Computed values

VNi<sub>2</sub>Te<sub>3</sub> (vanadium nickel telluride) [P2<sub>1</sub>/m], free-standing 2D crystal, 1 layer thick by SOGGA → density of states within about 0.2 eV of the Fermi level 0.640 states/eV per atom
Zr<sub>4</sub>CN<sub>3</sub> [P4/mmm] by r²SCAN+D3(BJ) → density of states within about 0.2 eV of the Fermi level 0.289 states/eV per atom
Sr2ZnTe2F2 [P-4m2], O substituting for F (site 2 of 2), 1 in 8 by GGA-PBEsol → calculated widest gap near the Fermi level 1.783 eV, calculated gap between filled and empty levels 0.000 eV
(010)-oriented Y<sub>2</sub>Fe<sub>2</sub>CSn<sub>2</sub> surface [C2/m], 10.1 Å thick by GGA-PBEsol → work function 4.2 eV